First-principles data

With r²SCAN, we obtain for BaCo2B2 in #139 an imaginary dielectric function ε_2 (interband only) at 3 eV of 9.5 and an imaginary dielectric function ε_2 (interband only) at 5 eV of 5.2.
Calculations on C12H8Br2N4Ni in #2 with r2SCAN+rVV10 yield a shortest C–H distance of 1.08 Å, a shortest C–N distance of 1.16 Å, a nearest-neighbour C–C distance of 1.38 Å, a shortest Ni–N distance of 2.06 Å and a shortest Ni–Br distance of 2.56 Å.
With r²SCAN, we obtain for Cr3Fe in #65 a shortest Cr–Fe distance of 2.53 Å and a nearest-neighbour Cr–Cr distance of 2.57 Å.
With r2SCAN+SOC, we obtain for Ca3Hf3MoN8 in #166 a magnitude of the valence-band spin splitting of 0.00 meV, a linear-in-k valence-band spin-splitting parameter of 0.00 eV Å, a spin splitting of the conduction band of 0.00 meV and a CB spin-splitting coefficient α of 0.00 eV Å.
Calculations on Ru7B3 in #186 with r²SCAN yield an imaginary dielectric function ε_2 (interband only) at 0.5 eV of 175, an imaginary dielectric function ε_2 (interband only) at 0.75 eV of 99, an imaginary dielectric function ε_2 (interband only) at 1 eV of 82, an imaginary dielectric function ε_2 (interband only) at 1.25 eV of 64, an imaginary dielectric function ε_2 (interband only) at 1.5 eV of 57 and an imaginary dielectric function ε_2 (interband only) at 2 eV of 28.
With r2SCAN+rVV10, we obtain for Th5GeSb4 in #87 a density of states at the Fermi energy of 0.65 per eV per atom.
With r²SCAN, we obtain for Hf2NbGe6 in #21 an unscreened plasma frequency of 4.52 eV, an rms band velocity at the Fermi level of 7.02 ×10⁵ m/s, a figure of merit ρ_0λ of 17.8 ×10⁻¹⁶ Ω m², a lowest free-carrier plasma energy of 4.28 eV, a largest principal plasma frequency of 4.66 eV and a ρλ along the most favorable axis of 16.4 ×10⁻¹⁶ Ω m².
With r2SCAN+rVV10 shifted to the HSE06 gap, we obtain for (NH4)2Zn2P6O18·8H2O in P-1 a direct absorption onset at α = 1 μm⁻¹ of 7.83 eV, a theoretical E_onset − E_g of 0.84 eV, a direct absorption onset at α = 10 μm⁻¹ of 8.87 eV, an optical absorption coefficient for vertical transitions at a wavelength of 589 nm of 0.00 per μm and an ideal solar cell efficiency for a 0.5 μm thick absorber with direct absorption only of 0.0 %.